We ran LAK on r²SCAN geometries on an O atom (bonded to 2 Ga and 1 Zn; 2.77 Å from the defect) at interstitial H (charge -1; as H on metal; nearest metals Ga at 1.6 Å, Ga at 2.1 Å, Zn at 3.3 Å, In at 3.3 Å and Ga at 3.3 Å) in am-InGaZnO₄ (remark: such values missed their lab check; a learned potential made the glass; usually not the lowest form at this charge) and found that its quadrupole coupling C_Q of ¹⁷O is 3.13 MHz.